DFT results

Compound & Symmetry & System & Theory & Remark & Valence band maximum below the vacuum level [eV] \\
\hline
thallium tetrafluoroborate (100) surface & Pnma & top layer F (out of BF$_3$), then BF$_2$ (out of BF$_3$), TlF, TlF, BF$_3$, BF$_3$ and TlF, from the bulk band edges & HSE06 & - & 9.36 \\
pyrite-type SiN$_2$ (210) surface & - & top layer a half layer of N, then a half layer of Si, a half layer of N, a half layer of N, a half layer of Si, a half layer of N and N, from the bulk band edges & r2SCAN & - & 6.57 \\
Cd$_5$TeSe$_4$ (10$\bar{1}$0) surface & P3m1 & top layer Cd$_5$Te$_2$Se$_3$, then Cd$_5$Se$_5$, from the bulk band edges & HSE06 & - & 5.66 \\
CuPN2 & I-42d & (102) surface, ending in N over Cu2P2N2, from the bulk band edges & HSE06 & - & 5.97 \\
Ru$_4$CeP$_{12}$ (110) surface & Im$\bar{3}$ & top layer P, then 2 P, from the bulk band edges & r2SCAN & - & 4.89 \\
AgDySe$_2$ (010) surface & P2$_1$2$_1$2$_1$ & top layer Se, then Se and DyAg, from the bulk band edges & r2SCAN & 4f levels left out & 6.00 \\
Ba$_6$Si$_2$O (001) surface & P2$_1$/c & top layer O, then 2 Ba, from the bulk band edges & r2SCAN & - & 2.01 \\
langasite-type STGS (10$\bar{1}$0) surface & - & top layer O, then Sr, from the bulk band edges & HSE06 & - & 8.06 \\
T′-Nd2CuO4 & I4/mmm & (101) surface, ending in CuO over O, from the bulk band edges & r2SCAN & 4f levels left out & 5.78 \\
BaSi$_2$O$_2$N$_2$ (010) surface & Pbcn & top layer N, then Si, from the bulk band edges & HSE06 & - & 5.53 \\
lead fluoride sulfate (31$\bar{1}$) surface & C2/c & top layer O (out of PbOF), then PbF (out of PbOF) and S, from the bulk band edges & r2SCAN & - & 6.37 \\
Cd$_4$TeSe$_3$ (10$\bar{1}$16) surface & R3m & top layer Cd$_4$TeSe$_3$, then Cd$_4$TeSe$_3$, from the bulk band edges & HSE06 & - & 5.61 \\
hexagonal strontium aluminate (10$\bar{1}$0) surface & P6$_3$ & top layer 2 O, then O, from the bulk band edges & HSE06 & - & 7.24 \\
barium metaphosphate (010) surface & P2$_1$2$_1$2$_1$ & top layer O, then P and 2 O, from the bulk band edges & r2SCAN & - & 9.01 \\
scandium(III) sulfide (001) surface & Fddd & top layer ScS$_2$, then Sc$_2$S$_2$, from the bulk band edges & r2SCAN & - & 5.54 \\
AlAgTeS (010) surface & Cc & top layer Ag, then Te, from the bulk band edges & HSE06 & - & 6.03 \\
ScNbIr2Sb2 & Pmn21 & (001) surface, ending in half a plane of Ir over Ir and NbSb, from the bulk band edges & HSE06 & - & 4.24 \\
beta-tellurium dioxide (010) surface & - & top layer O, then Te, O and O, from the bulk band edges & r²SCAN+rVV10 & - & 7.18 \\
pyrochlore bismuth stannate (100) surface & Fd$\bar{3}$m & top layer a half layer of Bi$_2$Sn$_2$, then O, from the bulk band edges & r2SCAN & - & 5.55 \\
vacancy-ordered double perovskite Cs2SnCl6 & Fm-3m & (331) surface, ending in 2 Cl over CsCl, from the bulk band edges & r²SCAN+rVV10 & - & 7.55 \\
KCr5S8 & C2/m & (20-1) surface, ending in half a plane of K over CrS, from the bulk band edges & r2SCAN & - & 4.42 \\
Ta$_7$Cu$_3$O$_{19}$ (10$\bar{1}$0) surface & P6$_3$/m & top layer a half layer of O, then 3 O, from the bulk band edges & HSE06 & - & 6.40 \\
Cr$_2$FeSe$_4$ (100) surface & C2/m & top layer a half layer of Fe, then Se, from the bulk band edges & r2SCAN & - & 4.47 \\
AlLu$_3$O$_6$ (11$\bar{2}$0) surface & R$\bar{3}$ & top layer a half layer of O, then O and 2 Lu, from the bulk band edges & HSE06 & - & 6.49 \\
CaSr$_3$Ge$_2$ (011) surface & Ibam & top layer Ge, then Sr, from the bulk band edges & HSE06 & - & 3.59 \\
Zn$_2$Cu$_2$Ca$_3$As$_4$ (01$\bar{1}$3) surface & P$\bar{3}$m1 & top layer Zn, then As, from the bulk band edges & r2SCAN & - & 3.34 \\
hexagonal perovskite Ta$_4$Ba$_5$O$_{15}$ (01$\bar{1}$1) surface & - & top layer Ba, then O, from the bulk band edges & HSE06 & - & 5.55 \\
Cd3BeTe4 & P-43m & (100) surface, ending in half a plane of Cd over 2 Te, from the bulk band edges & r²SCAN+rVV10 & - & 5.22 \\
calcium arsenate fluoride (100) surface & P$\bar{1}$ & top layer a half layer of Ca, then 2 O, O and Ca$_3$As$_3$O$_4$F, from the bulk band edges & r2SCAN & - & 6.48 \\
magnesium tungstate (11$\bar{1}$) surface & P2/c & top layer O, then O and MgWO$_2$, from the bulk band edges & r2SCAN & - & 8.14 \\
Y$_7$LaO$_{12}$ (110) surface & C2/c & top layer YO$_2$, then Y$_2$O$_2$, YO$_2$ and O, from the bulk band edges & HSE06 & - & 5.75 \\
Cs$_4$Re$_6$C$_4$N$_4$S$_9$ (100) surface & P$\bar{1}$ & top layer 2 N, then 2 Cs, from the bulk band edges & r²SCAN+rVV10 & - & 4.49 \\